Task: estimate the optB88-vdW//rev-vdW-DF2 result for the step HCOOH* → HCO* + OH* on the (111) surface of rhodium precovered with 1.9 (Cp) per nm² (A = 1.57 nm²) (remark: the same calculation in rev-vdW-DF2 missed its lab check on clean surfaces' barriers; an adsorbed state may be short-lived).
Answer: activation energy from the adsorbed reactant 0.30 eV

Q: What does rev-vdW-DF2 give for AlH(CH<sub>3</sub>)* → AlH* + CH<sub>3</sub>* on Al/Ru-terminated RuAl(110) (remark: this method missed its lab check)?
A: The activation energy from the adsorbed reactant is 1.49 eV.

Q: What does r2SCAN+rVV10//rev-vdW-DF2 give for the reaction Zr(CH3CH(CH2)CH3)CpCl2* → ZrCpCl2* + CH3CH(CH2)CH3* on Al-terminated D023-ZrAl3(110) (remark: the same calculation in rev-vdW-DF2 missed its lab check; the barrier may be too low, as DFT didn't follow the whole path)?
A: The activation energy from the adsorbed reactant is 0.12 eV.

Task: estimate the rev-vdW-DF2 result for the reaction cyclo[CH2CH2CH2CH2CH2]* → cyclo[CH2CH2CH2CH2CH]* + H* on Al/Cu-terminated θ-CuAl2(101) (remark: this method missed its lab check).
Answer: activation energy from the adsorbed reactant 1.49 eV and E<sub>TS</sub> relative to the gas-phase reactant 1.11 eV

Task: estimate the RPBE//rev-vdW-DF2 result for the surface reaction MoI<sub>4</sub>_ads → MoI<sub>3</sub>_ads + I_ads on Mo(110) with 10.7 × 10¹⁴ cm⁻² of preadsorbed H (A = 1.12 nm²) (remark: it may split as it lands; the barrier may be too high, as the path starts above the reactants' lowest state).
Answer: activation energy from the adsorbed reactant 0.67 eV

Task: estimate the optB88-vdW//rev-vdW-DF2 result for the Ru(acac)2(CO)<sub>2</sub>* → Ru(acac)(CO)<sub>2</sub>* + acac* step on Ru(0001) with 15.7 Zn per 100 Å² preadsorbed (1.59 nm² cell, acac: acetylacetonate) (remark: the same calculation in rev-vdW-DF2 missed its lab check on clean surfaces' barriers; DFT didn't follow the whole path).
Answer: activation energy from the adsorbed reactant 0.96 eV and E<sub>TS</sub> relative to the gas-phase reactant 0.28 eV

Q: What does RPBE//rev-vdW-DF2 give for the reaction Co(iPr-dad)2* → Co(CH3CH(CH3)NCHCNCH(CH3)CH3)(iPr-dad)* + H* on Si-terminated CoSi2(111) precovered with 4.0 I per nm² (1.49 nm² cell, iPr-dad: 1,4-diisopropyl-1,4-diazabutadiene) (remark: the reactant is unbound in this method, so this means little)?
A: The activation energy from the adsorbed reactant is 1.73 eV.

Q: What does optB88-vdW//rev-vdW-DF2 give for the reaction Ir(C2H4)2(Cp)* → Ir(cyclo[CCHCHCHCH])(C2H4)2* + H* on Ir(111) precovered with 1.2 (Cp) per nm² (A = 1.61 nm²) (remark: the same calculation in rev-vdW-DF2 missed its lab check on clean surfaces' barriers)?
A: The activation energy from the adsorbed reactant is 0.40 eV.

Task: estimate the r2SCAN+rVV10//rev-vdW-DF2 result for bromine loss from adsorbed SiH<sub>3</sub>Br (SiH<sub>3</sub>Br* → SiH<sub>3</sub>* + Br*) on the Si/Ti-terminated C54-TiSi<sub>2</sub>(131) slab with bulk axes a < b < c (remark: the same calculation in rev-vdW-DF2 missed its lab check; the saddle has no imaginary mode on a rigid slab; it probably has a faster way to split; the saddle is mainly another motion than the bond's breaking).
Answer: activation energy from the adsorbed reactant 0.58 eV and E<sub>TS</sub> relative to the gas-phase reactant -1.13 eV

Task: estimate the r2SCAN+rVV10//rev-vdW-DF2 result for the reaction SiClF3* → SiF3* + Cl* on Ni/Si-terminated NiSi(010) (axes b < a < c) (remark: the same calculation in rev-vdW-DF2 missed its lab check).
Answer: activation energy from the adsorbed reactant 0.42 eV and E<sub>TS</sub> relative to the gas-phase reactant 0.10 eV

Task: estimate the r2SCAN+rVV10//rev-vdW-DF2 result for the reaction Ni(CH2CHCH2)(Cp)* → Ni(cyclo[CCHCHCHCH])(CH2CHCH2)* + H* on Al/Ni-terminated NiAl(110) precovered with 5.3 CH3 per nm² (A = 0.94 nm²) (remark: the same calculation in rev-vdW-DF2 missed its lab check on clean surfaces' barriers).
Answer: activation energy from the adsorbed reactant 0.93 eV, E<sub>TS</sub> relative to the gas-phase reactant 0.21 eV and TS energy shift, covered minus clean surface, gas-referenced 0.19 eV

Q: What does optB88-vdW//rev-vdW-DF2 give for the surface reaction SiHCl<sub>3</sub>* → SiHCl<sub>2</sub>* + Cl* on CoSi (100), Co/Si-terminated, carrying 8.5 Cl per nm² beforehand (A = 1.17 nm²) (remark: the same calculation in rev-vdW-DF2 missed its lab check on clean surfaces' barriers; the surface itself rearranges; the saddle has no imaginary mode on a rigid slab; the layer rearranges into a higher form than its reference, and a lower one may exist)?
A: The activation energy from the adsorbed reactant is 3.14 eV.

Q: What does optB88-vdW//rev-vdW-DF2 give for the reaction cyclo[CH2CH2CH2CH2CH2CH2]* → cyclo[CH2CH2CH2CH2CH2CH]* + H* on Pt(111) (remark: the same calculation in rev-vdW-DF2 missed its lab check)?
A: The activation energy from the adsorbed reactant is 0.77 eV and the E<sub>TS</sub> relative to the gas-phase reactant is -0.09 eV.

Task: estimate the rev-vdW-DF2 result for TaCl<sub>5</sub>* → TaCl<sub>4</sub>* + Cl* on the Al-terminated Al<sub>3</sub>Ta(110) surface with 3.6 CH<sub>3</sub>CH(CH<sub>2</sub>)CH<sub>3</sub>/nm² preadsorbed (A = 1.4 nm²) (remark: this method missed its lab check on clean surfaces' barriers; the layer rearranges into a higher form than its reference, and a lower one may exist).
Answer: activation energy from the adsorbed reactant 0.32 eV, E<sub>TS</sub> relative to the gas-phase reactant -0.13 eV and TS energy shift, covered minus clean surface, gas-referenced 1.89 eV

Task: estimate the r2SCAN+rVV10//rev-vdW-DF2 result for the reaction Al(N(CH3)2)(dmap)* → Al(N(CH3)2)* + dmap* on Al-terminated Ni2Al3(10-11) (dmap: 1-dimethylamino-2-propoxide) (remark: the same calculation in rev-vdW-DF2 missed its lab check).
Answer: activation energy from the adsorbed reactant 1.99 eV

Task: estimate the rev-vdW-DF2 result for the reaction HfH(cyclo[CCHCHCHCH])(NH)Cl* → HfH(NH)Cl* + cyclo[CCHCHCHCH]* on Hf/N-terminated HfN(100) (remark: this method missed its lab check; the saddle has no imaginary mode on a rigid slab; an earlier saddle may be higher).
Answer: activation energy from the adsorbed reactant 1.08 eV

Q: What does r2SCAN+rVV10//rev-vdW-DF2 give for SiH<sub>3</sub>Cl* → SiH<sub>2</sub>Cl* + H* on I-precovered, Si-terminated TaSi<sub>2</sub>(10-12) (6.5 I/nm²) (A = 1.53 nm²) (remark: the same calculation in rev-vdW-DF2 missed its lab check on clean surfaces' barriers; the surface itself rearranges; an adsorbed state may be short-lived; the barrier may be far too high, as the path may not begin at the reactant's lowest pose; the layer rearranges into a higher form than its reference, and a lower one may exist; the search may have missed a lower arrangement of the layer; getting through the layer probably has a higher barrier; the top lies below the separated reactants or products)?
A: The activation energy from the adsorbed reactant is 0.89 eV and the reverse activation barrier from the separately adsorbed products is -0.11 eV.